First-principles data

compound, case, theory, remark, result
hydroxylated rutile SnO2(110) with terminal and bridging OH at 4.7 and 4.7 per nm² respectively, "reaction O-H* + Ru(tmm)(CO)3 → O-Ru(CO)3(tmm·H)* (Ru(tmm)(CO)3 = tricarbonyl(trimethylenemethane)ruthenium), 1.29 nm² cell, gas at 10 Pa", transition-state theory on r2SCAN+rVV10, "this method missed its lab check on sticking probabilities; a lower path may exist; other bonds change too; sensitive to the slab's thickness; the product can fall back, so it assumes a further step that takes 1 s", "log₁₀ of the net reaction rate per surface site (s⁻¹) at 150 °C, side reactions ignored -10.9; log₁₀ of the net reaction rate per surface site (s⁻¹) at 250 °C, side reactions ignored -11.4; log₁₀ of the net reaction rate per surface site (s⁻¹) at 350 °C, side reactions ignored -11.8; log₁₀ of the net reaction rate per surface site (s⁻¹) at 450 °C, side reactions ignored -12.1"
bare Ru(0001), "reaction HfCp2Me2 → C12H15Hf* + H* (by C-H scission; HfCp2Me2 = bis(cyclopentadienyl)dimethylhafnium) at a full inhibitor layer of trimethoxy(propyl)silane (bound by Si(nPr)(OMe)3 → SiC6H15O3* + ½ H2; 1.9 per nm²), less one molecule per cell,, 1.57 nm² cell, gas at 10 Pa", transition-state theory on optB88-vdW//r2SCAN+rVV10, not checked against measurements; assumes that the H is carried off; with estimated vibrations, "log₁₀ of the net reaction rate per surface site (s⁻¹) at 150 °C, side reactions ignored 4.1; log₁₀ of the net reaction rate per surface site (s⁻¹) at 250 °C, side reactions ignored 4.1; log₁₀ of the net reaction rate per surface site (s⁻¹) at 350 °C, side reactions ignored 4.1"
"disordered RuO2 layer on Ru(0001), with 3.8 OH per nm² (a model of ruthenium's native oxide)", "reaction O-H* + Ru(EtCp)2 → O-Ru(EtCp)* + EtCpH (Ru(EtCp)2 = bis(ethylcyclopentadienyl)ruthenium) at a full inhibitor layer of bis(dimethylamino)dimethylsilane (bound by SiMe2(NMe2)2 + H* → SiC4H12N* + C2H7N; 1.9 per nm²), 1.57 nm² cell, gas at 10 Pa", transition-state theory on r2SCAN+rVV10, not checked against measurements; a spectator ligand has slipped on or left its metal; one patch of a glass that a learned potential made; with estimated vibrations, "log₁₀ of the net reaction rate per surface site (s⁻¹) at 150 °C, side reactions ignored -23.5; log₁₀ of the net reaction rate per surface site (s⁻¹) at 250 °C, side reactions ignored -19.4; log₁₀ of the net reaction rate per surface site (s⁻¹) at 350 °C, side reactions ignored -16.5"
TiN(100) (clean surface), "reaction MoO2(acac)2 → C10H13MoO6* + H* (by C-H scission, on the surface's metal atoms; MoO2(acac)2 = bis(acetylacetonato)dioxomolybdenum) at a full inhibitor layer of aniline (bound by aniline → C6H6N* + ½ H2; 4.5 per nm²), less one molecule per cell,, 1.78 nm² cell, gas at 10 Pa", transition-state theory on r2SCAN+rVV10, "not checked against measurements; assumes that the H is carried off; from a constrained structure, not a true saddle; its electronic state is in doubt; other bonds change too; with estimated vibrations", "log₁₀ of the net reaction rate per surface site (s⁻¹) at 150 °C, side reactions ignored -5.9; log₁₀ of the net reaction rate per surface site (s⁻¹) at 250 °C, side reactions ignored -5.9; log₁₀ of the net reaction rate per surface site (s⁻¹) at 350 °C, side reactions ignored -5.8"
wurtzite CoO(0001) with 5.7 bridging OH per nm² (a model of cobalt's native oxide), "reaction [C6H6N]* + Ru(EtCp)2 → EtCp* + [C6H6N]Ru(EtCp) (Ru(EtCp)2 = bis(ethylcyclopentadienyl)ruthenium) at a full inhibitor layer of aniline (bound by aniline + OH* → C6H6N* + H2O; 3.6 per nm²), less one molecule per cell,, 1.40 nm² cell, gas at 10 Pa", transition-state theory on r2SCAN+rVV10, "not checked against measurements; from a constrained structure, not a true saddle; with estimated vibrations", "log₁₀ of the net reaction rate per surface site (s⁻¹) at 150 °C, side reactions ignored -29.6; log₁₀ of the net reaction rate per surface site (s⁻¹) at 250 °C, side reactions ignored -23.5; log₁₀ of the net reaction rate per surface site (s⁻¹) at 350 °C, side reactions ignored -19.6"
bare tungsten(110), "reaction [C4H9S]* + HfCp(OMe)3 → OMe* + [C4H9S]Hf(C5H5)(OMe)2 (HfCp(OMe)3 = (cyclopentadienyl)trimethoxohafnium) at a full inhibitor layer of butanethiol (bound by BuSH → C4H9S* + ½ H2; 6.1 per nm²), less one molecule per cell,, 1.48 nm² cell, gas at 10 Pa", transition-state theory on optB88-vdW//r2SCAN+rVV10, "not checked against measurements; from a constrained structure, not a true saddle; the final products' energy is unknown; the reference layer relaxed to a lower form; with estimated vibrations", "log₁₀ of the net reaction rate per surface site (s⁻¹) at 150 °C, side reactions ignored -41.5; log₁₀ of the net reaction rate per surface site (s⁻¹) at 250 °C, side reactions ignored -35.0; log₁₀ of the net reaction rate per surface site (s⁻¹) at 350 °C, side reactions ignored -30.6"
a-SiO2 slab with 4.1 surface OH per nm², "reaction C6H15Si* + H2 → C6H16Si + H* at a full inhibitor layer of butyl(dimethylamino)dimethylsilane (bound by SiMe2(nBu)(NMe2) + H* → SiC6H15* + C2H7N; 2.1 per nm²), 1.45 nm² cell, gas at 10 Pa", transition-state theory on HSE06-D3(BJ)//r2SCAN+rVV10, r2SCAN+rVV10 missed its lab check on layers' densities and losses; one patch of a glass that a learned potential made; the slab has a lower form, "log₁₀ of the net reaction rate per surface site (s⁻¹) at 150 °C, side reactions ignored -28.3; log₁₀ of the net reaction rate per surface site (s⁻¹) at 250 °C, side reactions ignored -22.5; log₁₀ of the net reaction rate per surface site (s⁻¹) at 350 °C, side reactions ignored -18.5; log₁₀ of the net reaction rate per surface site (s⁻¹) at 450 °C, side reactions ignored -15.6"
a-HfO2 surface covered with fluorine at 6.7 atoms/nm², "reaction HfCl4 → HfCl3* + Cl* at a full inhibitor layer of aniline (bound by aniline → aniline*; 3.3 per nm²), 1.19 nm² cell, gas at 10 Pa", transition-state theory on optB88-vdW//r2SCAN+rVV10, "not checked against measurements; a surface atom is drawn up, over an unknown barrier; from a constrained structure, not a true saddle; one patch of a glass that a learned potential made; the product can fall back, so it assumes a further step that takes 1 s; the slab has a lower form; the true top may be higher; with estimated vibrations", "log₁₀ of the net reaction rate per surface site (s⁻¹) at 150 °C, side reactions ignored -7.3; log₁₀ of the net reaction rate per surface site (s⁻¹) at 250 °C, side reactions ignored -8.5; log₁₀ of the net reaction rate per surface site (s⁻¹) at 350 °C, side reactions ignored -9.4"
"amorphous MoO3, OH coverage 4.1 nm⁻² (native MoOx model)", "reaction O-H* + Hf(NMe2)4 → O-Hf(NMe2)3* + HNMe2 (Hf(NMe2)4 = tetrakis(dimethylamido)hafnium) at a full inhibitor layer of 3-hexyne (bound by hexyne + H* → C6H11*; 2.7 per nm²), less one molecule per cell,, 1.46 nm² cell, gas at 10 Pa", transition-state theory on optB88-vdW//r2SCAN+rVV10, "not checked against measurements; a surface atom is drawn up, over an unknown barrier; from a constrained structure, not a true saddle; one patch of a glass that a learned potential made; with estimated vibrations", "log₁₀ of the net reaction rate per surface site (s⁻¹) at 150 °C, side reactions ignored 4.1; log₁₀ of the net reaction rate per surface site (s⁻¹) at 250 °C, side reactions ignored 4.1; log₁₀ of the net reaction rate per surface site (s⁻¹) at 350 °C, side reactions ignored 4.0"
Mo(110) with a (2×1) array of threefold-coordinated O adatoms at a coverage of 0.5 ML, "reaction [C4H9S]* + Ru(tmm)(CO)3 → [C4H9S]Ru(tmm)(CO)2* + CO (Ru(tmm)(CO)3 = tricarbonyl(trimethylenemethane)ruthenium) at a full inhibitor layer of butanethiol (bound by BuSH → C4H9S* + ½ H2; 5.0 per nm²), less one molecule per cell,, 1.82 nm² cell, gas at 10 Pa", transition-state theory on r2SCAN+rVV10, not checked against measurements; a higher saddle may lie on the way; an unconfirmed saddle; the reference layer relaxed to a lower form; with estimated vibrations, "log₁₀ of the net reaction rate per surface site (s⁻¹) at 150 °C, side reactions ignored -22.7; log₁₀ of the net reaction rate per surface site (s⁻¹) at 250 °C, side reactions ignored -18.6; log₁₀ of the net reaction rate per surface site (s⁻¹) at 350 °C, side reactions ignored -15.8"
amorphous Ta2O5 with 4.7 OH per nm², "reaction O-H* + Ru(PhEt)(Et-chd) → O-Ru(PhEt)(Et-chd·H)* (Ru(PhEt)(Et-chd) = (1-ethyl-1,4-cyclohexadiene)(ethylbenzene)ruthenium), 1.27 nm² cell, gas at 10 Pa", transition-state theory on optB88-vdW//r2SCAN+rVV10, "r2SCAN+rVV10 missed its lab check on sticking probabilities; a lower path may exist; a structure isn't fully relaxed; one patch of a glass that a learned potential made; the path runs on past a lower product; the product can fall back, so it assumes a further step that takes 1 s; the slab has a lower form", "log₁₀ of the net reaction rate per surface site (s⁻¹) at 150 °C, side reactions ignored -7.4; log₁₀ of the net reaction rate per surface site (s⁻¹) at 250 °C, side reactions ignored -6.5; log₁₀ of the net reaction rate per surface site (s⁻¹) at 350 °C, side reactions ignored -7.7; log₁₀ of the net reaction rate per surface site (s⁻¹) at 450 °C, side reactions ignored -8.9"
"W native oxide, modeled as a-WO3 with 4.1 OH/nm²", "reaction O-H* + Ru(EtCp)2 → O-Ru(EtCp)* + EtCpH (Ru(EtCp)2 = bis(ethylcyclopentadienyl)ruthenium) at a full inhibitor layer of 3-hexyne (bound by hexyne + H* → C6H11*; 2.7 per nm²), less one molecule per cell,, 1.46 nm² cell, gas at 10 Pa", transition-state theory on r2SCAN+rVV10, "not checked against measurements; from a constrained structure, not a true saddle; one patch of a glass that a learned potential made; the separated products may be too high; with estimated vibrations", "log₁₀ of the net reaction rate per surface site (s⁻¹) at 150 °C, side reactions ignored -14.7; log₁₀ of the net reaction rate per surface site (s⁻¹) at 250 °C, side reactions ignored -11.9; log₁₀ of the net reaction rate per surface site (s⁻¹) at 350 °C, side reactions ignored -10.2"
"Si(100)-(2×1):NH2,H (one pair per dimer, NH2 confined to one side of the dimer row)", "reaction Si-H* + Ru(tmm)(CO)3 → Si-Ru(CO)3(tmm·H)* (Ru(tmm)(CO)3 = tricarbonyl(trimethylenemethane)ruthenium), 1.18 nm² cell, gas at 10 Pa", transition-state theory on rev-vdW-DF2//r2SCAN+rVV10, "this method missed its lab check on sticking probabilities; from a constrained structure, not a true saddle; the product can fall back, so it assumes a further step that takes 1 s; with estimated vibrations", "log₁₀ of the net reaction rate per surface site (s⁻¹) at 150 °C, side reactions ignored -16.0; log₁₀ of the net reaction rate per surface site (s⁻¹) at 250 °C, side reactions ignored -13.2; log₁₀ of the net reaction rate per surface site (s⁻¹) at 350 °C, side reactions ignored -11.4; log₁₀ of the net reaction rate per surface site (s⁻¹) at 450 °C, side reactions ignored -11.4"
"bare cubic TaN(100), distorted", "reaction RuCpEt(CO)2 → C9H9O2Ru* + H* (by C-H scission, on the surface's metal atoms; RuCpEt(CO)2 = dicarbonyl(cyclopentadienyl)(ethyl)ruthenium), 1.54 nm² cell, gas at 10 Pa", transition-state theory on r2SCAN+rVV10, this method missed its lab check on sticking probabilities; a structure isn't fully relaxed; assumes that the H is carried off; the ideal slab's distortion is peculiar to this cell; with estimated vibrations, "log₁₀ of the net reaction rate per surface site (s⁻¹) at 150 °C, side reactions ignored -2.9; log₁₀ of the net reaction rate per surface site (s⁻¹) at 250 °C, side reactions ignored 0.2; log₁₀ of the net reaction rate per surface site (s⁻¹) at 350 °C, side reactions ignored 2.3; log₁₀ of the net reaction rate per surface site (s⁻¹) at 450 °C, side reactions ignored 3.6"
bare copper(111), "reaction CoCp(CO)2 → Co(CO)2* + C5H5* (CoCp(CO)2 = dicarbonyl(cyclopentadienyl)cobalt) at a full inhibitor layer of aniline (bound by aniline → C6H6N* + ½ H2; 5.4 per nm²), less one molecule per cell,, 1.48 nm² cell, gas at 10 Pa", transition-state theory on optB88-vdW//r2SCAN+rVV10, "not checked against measurements; a product has no bond to the surface, and might desorb; from a constrained structure, not a true saddle; the inhibitors move aside, over an unknown barrier; the product can fall back, so it assumes a further step that takes 1 s; with estimated vibrations", "log₁₀ of the net reaction rate per surface site (s⁻¹) at 150 °C, side reactions ignored -34.4; log₁₀ of the net reaction rate per surface site (s⁻¹) at 250 °C, side reactions ignored -29.8; log₁₀ of the net reaction rate per surface site (s⁻¹) at 350 °C, side reactions ignored -27.1"
bare Pt(111), "reaction MoO2(acac)2 → C10H13MoO6* + H* (by C-H scission; MoO2(acac)2 = bis(acetylacetonato)dioxomolybdenum), 1.67 nm² cell, gas at 10 Pa", transition-state theory on r2SCAN+rVV10, this method missed its lab check on sticking probabilities; assumes that the H is carried off; its electronic state is in doubt, "log₁₀ of the net reaction rate per surface site (s⁻¹) at 150 °C, side reactions ignored 4.1; log₁₀ of the net reaction rate per surface site (s⁻¹) at 250 °C, side reactions ignored 4.1; log₁₀ of the net reaction rate per surface site (s⁻¹) at 350 °C, side reactions ignored 4.1; log₁₀ of the net reaction rate per surface site (s⁻¹) at 450 °C, side reactions ignored 4.0"
"Si0.5Ge0.5(100), with OH on each dimer's Si and H on its Ge, on alternate sides of the row", "reaction Ge-H* + Ru(EtCp)2 → Ge-Ru(EtCp)* + EtCpH (Ru(EtCp)2 = bis(ethylcyclopentadienyl)ruthenium), 1.22 nm² cell, gas at 10 Pa", transition-state theory on r2SCAN+rVV10, this method missed its lab check on sticking probabilities; a lower path may exist; crowded by its periodic images; one random arrangement of the alloy, "log₁₀ of the net reaction rate per surface site (s⁻¹) at 150 °C, side reactions ignored -15.6; log₁₀ of the net reaction rate per surface site (s⁻¹) at 250 °C, side reactions ignored -12.8; log₁₀ of the net reaction rate per surface site (s⁻¹) at 350 °C, side reactions ignored -10.9; log₁₀ of the net reaction rate per surface site (s⁻¹) at 450 °C, side reactions ignored -9.4"
bare rhodium(111), "reaction Ru(EtCp)2 → C14H17Ru* + H* (by C-H scission; Ru(EtCp)2 = bis(ethylcyclopentadienyl)ruthenium) at a full inhibitor layer of aniline (bound by aniline → C6H6N* + ½ H2; 3.0 per nm²), less one molecule per cell,, 0.99 nm² cell, gas at 10 Pa", transition-state theory on rev-vdW-DF2//r2SCAN+rVV10, not checked against measurements; assumes that the H is carried off; its electronic state is in doubt; r2SCAN+rVV10's magnetism here may be an artefact; with estimated vibrations, "log₁₀ of the net reaction rate per surface site (s⁻¹) at 150 °C, side reactions ignored 4.1; log₁₀ of the net reaction rate per surface site (s⁻¹) at 250 °C, side reactions ignored 3.8; log₁₀ of the net reaction rate per surface site (s⁻¹) at 350 °C, side reactions ignored 3.1"
amorphous Al2O3 with 7.2 OH per nm², "reaction GaCl3 → GaCl2* + Cl* at a full inhibitor layer of aniline (bound by aniline + OH* → C6H6N* + H2O; 4.5 per nm²), less one molecule per cell,, 1.11 nm² cell, gas at 10 Pa", transition-state theory on HSE06-D3(BJ)//r2SCAN+rVV10, "not checked against measurements; from a constrained structure, not a true saddle; one patch of a glass that a learned potential made; the product can fall back, so it assumes a further step that takes 1 s; the slab has a lower form; the top may be a constrained point on the way into the layer; with estimated vibrations", "log₁₀ of the net reaction rate per surface site (s⁻¹) at 150 °C, side reactions ignored 3.2; log₁₀ of the net reaction rate per surface site (s⁻¹) at 250 °C, side reactions ignored 0.7; log₁₀ of the net reaction rate per surface site (s⁻¹) at 350 °C, side reactions ignored -1.6"
"amorphous TiO2 with 4.1 OH per nm², carrying the product of O-H* + MoO2Br2 → O-MoO2Br* + HBr", "reaction MoO2Br* + H2 → MoHOBr(OH)*, 1.46 nm² cell, gas at 10 Pa", transition-state theory on HSE06-D3(BJ)//r2SCAN+rVV10, "not checked against measurements; one patch of a glass that a learned potential made; the precursor's own reaction is doubtful; the product can fall back, so it assumes a further step that takes 1 s; with estimated vibrations", "log₁₀ of the net reaction rate per surface site (s⁻¹) at 150 °C, side reactions ignored -16.7; log₁₀ of the net reaction rate per surface site (s⁻¹) at 250 °C, side reactions ignored -13.1; log₁₀ of the net reaction rate per surface site (s⁻¹) at 350 °C, side reactions ignored -11.6; log₁₀ of the net reaction rate per surface site (s⁻¹) at 450 °C, side reactions ignored -11.6"
"N-MoOF3* on AlN(0001) (surface Al terminated by 75% NH2 and 25% NH3), formed by reaction of MoOF4 with N-H* and elimination of HF", "reaction MoOF3* + H2 → MoHOF2* + HF, 1.00 nm² cell, gas at 10 Pa", transition-state theory on rev-vdW-DF2//r2SCAN+rVV10, not checked against measurements; the polar slab has an unscreened field; the precursor's own reaction is doubtful; the reference surface relaxed to a lower form, "log₁₀ of the net reaction rate per surface site (s⁻¹) at 150 °C, side reactions ignored -13.9; log₁₀ of the net reaction rate per surface site (s⁻¹) at 250 °C, side reactions ignored -10.8; log₁₀ of the net reaction rate per surface site (s⁻¹) at 350 °C, side reactions ignored -8.7; log₁₀ of the net reaction rate per surface site (s⁻¹) at 450 °C, side reactions ignored -7.2"
"bare CoSi2(111), ending in a Si-Co-Si trilayer", "reaction [C5H14NSi]* + Ru(tmm)(CO)3 → [C5H14NSi]Ru(tmm)(CO)2* + CO (Ru(tmm)(CO)3 = tricarbonyl(trimethylenemethane)ruthenium) at a full inhibitor layer of (dimethylamino)trimethylsilane (bound by SiMe3(NMe2) → SiC5H14N* + H*; 2.7 per nm²), less one molecule per cell,, 1.10 nm² cell, gas at 10 Pa", transition-state theory on r2SCAN+rVV10, "not checked against measurements; from a constrained structure, not a true saddle; the final products' energy is unknown; with estimated vibrations", "log₁₀ of the net reaction rate per surface site (s⁻¹) at 150 °C, side reactions ignored -29.9; log₁₀ of the net reaction rate per surface site (s⁻¹) at 250 °C, side reactions ignored -24.8; log₁₀ of the net reaction rate per surface site (s⁻¹) at 350 °C, side reactions ignored -21.2"
"hydroxylated monoclinic ZrO2(-111), with 4.5 bridging OH per nm²", "reaction O-[C3H9Si]* + MoO2Cl2 → O-MoO2Cl* + [C3H9Si]Cl at a full inhibitor layer of (dimethylamino)trimethylsilane (bound by SiMe3(NMe2) + H* → SiC3H9* + C2H7N; 3.0 per nm²), 1.33 nm² cell, gas at 10 Pa", transition-state theory on rev-vdW-DF2//r2SCAN+rVV10, "not checked against measurements; from a constrained structure, not a true saddle; the top may be a constrained point on the way into the layer; with estimated vibrations", "log₁₀ of the net reaction rate per surface site (s⁻¹) at 250 °C, side reactions ignored -11.2; log₁₀ of the net reaction rate per surface site (s⁻¹) at 400 °C, side reactions ignored -9.1; log₁₀ of the net reaction rate per surface site (s⁻¹) at 550 °C, side reactions ignored -7.8"
"β-Si3N4(0001) with 6.0 OH and 6.0 NH per nm², carrying the product of O-H* + MoCp2H2 → O-MoH(C5H5)2* + H2", "reaction MoH(C5H5)2* + H2 → MoH2(C5H5)* + CpH, 1.50 nm² cell, gas at 10 Pa", transition-state theory on HSE06-D3(BJ)//r2SCAN+rVV10, not checked against measurements; the slab has a lower form; with estimated vibrations, "log₁₀ of the net reaction rate per surface site (s⁻¹) at 150 °C, side reactions ignored -23.7; log₁₀ of the net reaction rate per surface site (s⁻¹) at 250 °C, side reactions ignored -18.7; log₁₀ of the net reaction rate per surface site (s⁻¹) at 350 °C, side reactions ignored -15.4; log₁₀ of the net reaction rate per surface site (s⁻¹) at 450 °C, side reactions ignored -12.9"